Simulation summary

NO adsorbed on the Si-terminated NbSi2(10-12) surface; rev-vdW-DF2 (remark: this method missed its lab check; the surface itself rearranges; some starts fell apart, so it may be short-lived); adsorption energy (negative values indicate binding): -2.87 eV; formation energy taking NH3(g), H2O(g) and H2(g) as reference states: 1.34 eV
C2H5* → CH3* + CH2* on Si-terminated Mo5Si3(110); rev-vdW-DF2 (remark: this method missed its lab check); activation barrier relative to the adsorbed reactant: 2.16 eV
wurtzite CdSe in P63mc, Ti interstitial; DD-RSH-CAM (remark: a lower state may be missing; this method missed its lab check on levels); luminescence band width at 300 K for capture of an electron by the defect with charge +3: 0.34 eV
gas-phase ion-pair formation e⁻ + CH2=CMeCOOMe → CH3C(CH2)C(O)OCH2⁺ + H⁻ + e⁻, parent molecule: methyl methacrylate; B2GP-PLYP-D3(BJ)//ωB97X-D3(BJ) (remark: not checked against measurements); reaction threshold energy from thermochemistry at 0 K: 10.58 eV
LiPt7 in Fm-3m; r2SCAN (remark: not checked against measurements); λep: 0.478; transport lambda from the Eliashberg transport spectral function, 2∫α²_trF(ω)/ω dω: 0.487; ω_log: 11.8 meV
a-Si3N4 with 4.3 NH2/nm² and 4.3 NH/nm², reaction N-H* + TiI4 → N-TiI3* + HI, 1.16 nm² supercell, gas pressure 10 Pa; transition-state theory on HSE06-D3(BJ)//r²SCAN+rVV10 (remark: r2SCAN+rVV10 missed its lab check on sticking probabilities; its edge-sharing tetrahedra may be unusually reactive; one patch of a glass that a learned potential made; the slab has a lower form); Arrhenius activation energy for reaction from the adsorbed state (250 °C): 0.50 eV; log k (base 10, k in s⁻¹) for the surface reaction from the adsorbed state at 250 °C: 6.4; log10 of the fraction of impinging molecules that react at 250 °C: 0.0
α-cristobalite SiO2(101) with 4.9 single silanols per nm², etch step (*O)HfF3 + HF(g) → *OH + HfF4(g) (HF breaking the last Hf-O back bond; once the site has reacted with 2 HF; Hf in place of the reacting Si atom; the site also has a dative bond to *OH), 1.63 nm² cell; HSE06-D3(BJ)//r²SCAN+rVV10 (remark: the reference surface relaxed to a lower form); calculated pre-reaction bandgap of the thin slab with surface states: 7.76 eV; highest occupied level of the slab relative to the vacuum level before reaction: -9.44 eV; pre-reaction lowest unoccupied energy level of the slab with respect to vacuum: -1.68 eV; calculated thin-slab E_gap incl. surface states after reaction and desorption of any volatile product: 7.29 eV; vacuum-aligned highest occupied level of the product slab, free of gaseous products: -8.57 eV; lowest unoccupied orbital energy ε_LUMO of the slab relative to E_vac (post-step, any volatile product removed): -1.28 eV
MoF6* dissociation into MoF5* and F* on the Si-terminated (112) surface of tetragonal MoSi2 with 7.3 preadsorbed H atoms per nm², periodic surface cell of 1.24 square nanometres; r²SCAN+rVV10//rev-vdW-DF2 (remark: the same calculation in rev-vdW-DF2 missed its lab check on clean surfaces' barriers; the surface itself rearranges; the layer rearranges into a higher form than its reference, and a lower one may exist; the saddle is mainly another motion than the bond's breaking; the clean surface's value is doubtful); transition-state destabilisation relative to the clean surface, both energies referenced to the gas (positive = less stable): 0.40 eV